Simulation summary

Crystal & Symmetry & Case & Method & Remark & Result \\
\hline
SiO$_2$ on the Si$_3$N$_4$ substrate & - & N atom (bonded to 1 N at 1.49 Å, 2 Si at 1.81 to 1.88 Å and 1 Al at 1.97 Å; bonded to the added Al; 2.7 Å into the amorphous Si3N4 from the interface) at a Si dangling bond (backed by three N) with Al in place of the Si (charge +2; 1.4 Å into the amorphous Si3N4 from the interface) in a stack & r2SCAN ΔSCF on HSE06 geometries & atoms' shifts narrowly missed their lab check; one small model of the interface; atoms move off their sites & core-level N 1s binding-energy shift (relative to the same atom without the defect) 3.76 eV \\
h-BN & P63/mmc & N on B's site next to Si on B's site, at the measured lattice, charge +1, atom: N with 3 N at 1.46 to 1.49 Å, part of the defect & r2SCAN ΔSCF & such values missed their lab check & core-level N 1s binding-energy shift (relative to the perfect crystal) 4.56 eV; initial-state part of the N 1s shift (relative to the perfect crystal) 4.83 eV; final-state (screening) part of the N 1s shift (relative to the perfect crystal) -0.27 eV \\
β-Si3N4(0001) with 6.0 OH and 6.0 NH per nm² & - & N atom (in C11H24N3Zr; bonded to 2 C and Zr; N-C 1.45 Å, N-Zr 2.11 Å) of reacted ZrCp(NMe2)3 (turned into C11H24N3Zr (with H from the slab, on O)), coverage 0.67 per nm² & PBEsol ΔSCF on r2SCAN+rVV10 geometries & not checked against measurements; the surface is metastable, as it has a lower form; other products may be lower & core-level N 1s binding-energy shift (relative to N bonded to 2 C and Zr in gaseous ZrCp(NMe2)3, a mean over 3 such atoms) -0.22 eV \\
gaseous pyrrole & - & N atom (bonded to H and 2 C), isolated, in vacuum & CCSD(T) with a fixed core hole on r2SCAN+rVV10 geometries & - & core-level N 1s binding-energy shift (relative to N bonded to 3 H in gaseous NH3) 0.63 eV \\
monoclinic ZrO$_2$(010) slab contacted on both sides by TiN(001), with a surplus of 5.5 O atoms nm⁻² & - & N atom (bonded to 5 Ti at 2.06 to 2.10 Å; 2.2 Å from the defect's centre; 4.3 Å into the electrode from the electrode's outer plane) at a Ti vacancy (4.3 Å into the electrode from the electrode's outer plane) in a stack & PBEsol ΔSCF on r2SCAN geometries & atoms' shifts narrowly missed their lab check; one small model of the interface & core-level N 1s binding-energy shift (relative to the same atom without the defect) -0.61 eV; initial-state part of the N 1s shift (relative to the same atom without the defect) -0.56 eV; final-state (screening) part of the N 1s shift (relative to the same atom without the defect) -0.05 eV \\
clean (11$\bar{2}$0) surface of the 4H polytype of SiC & - & N atom (bonded to 2 C and Si, and to Si of the surface) of intact adsorbed SiMe3(NMe2), surface coverage 0.93 nm⁻² & PBEsol ΔSCF on r2SCAN+rVV10 geometries & not checked against measurements; at best metastable, as a reacted form is lower & core-level N 1s binding-energy shift (relative to N bonded to 2 C and Si in gaseous SiMe3(NMe2)) 1.65 eV \\
a-Ta$_2$O$_5$ (4.7 OH/nm²) & - & N atom (in C9H24N3Zr; bonded to 2 C and Zr; N-C 1.45 Å, N-Zr 2.03 Å; one of 2 alike) of the adsorbed product of the step O-H* + Zr(NEtMe)4 → O-Zr(NEtMe)3* + HNEtMe, surface coverage 0.79 nm⁻² & PBEsol ΔSCF on r2SCAN+rVV10 geometries & not checked against measurements; one small patch, and a learned potential made the glass; the surface is metastable, as it has a lower form; the product may have lower forms & core-level N 1s binding-energy shift (relative to N bonded to 2 C and Zr in gaseous Zr(NEtMe)4) -0.34 eV \\
hydroxylated m-HfO$_2$($\bar{1}$11) with 2.3 terminal OH, 2.3 bridging OH and 2.3 H$_2$O per nm² & - & N atom (in C4H12NSi; bonded to 2 C and Si, and to Hf of the surface) of the adsorbed product of the step O-H* + SiH2(NEt2)2 → O-SiH2(NEt2)* + HNEt2, surface coverage 0.76 nm⁻² & HSE06 ΔSCF on r2SCAN+rVV10 geometries & not checked against measurements; the product may have lower forms & core-level N 1s binding-energy shift (relative to N bonded to 2 C and Si in gaseous SiH2(NEt2)2) 0.03 eV \\